{"compound": "Nb2Sr3O7", "space_group": "I4/mmm, #139", "system": "substitutional vanadium on the Nb site, sublattice concentration 1/4", "method": "r2SCAN", "density of states within about 0.4 eV of the Fermi level [states/eV per atom]": 0.197, "spin polarisation near the Fermi level [%]": 4.42, "net spin moment of the cell [μB]": 3.081, "largest spin moment on one atom [μB]": 1.862}
{"compound": "Cd4SSe3", "space_group": "Pmn21, #31", "system": "substitutional As on the Se site (As_{Se}) (site 1 of 2), sublattice concentration 1/12", "method": "PBEsol", "substitution energy [eV]": 2.14}
{"compound": "Al5NbTi2", "space_group": "I4/mmm, #139", "system": "substitutional Ga on the Al site (Ga_{Al}) (next to 8 Al and 4 Nb), sublattice concentration 1/25", "method": "r2SCAN+rVV10+SOC", "substitution energy [eV]": 0.11}
{"compound": "Nb2Se(100) surface", "space_group": "C2/m, #12", "system": "20.8 Å thick", "method": "r2SCAN", "mean distance to the nearest neighbour [Å]": 2.675, "distance between the film's outermost nuclei [Å]": 18.97, "shortest distance between two atoms [Å]": 2.626}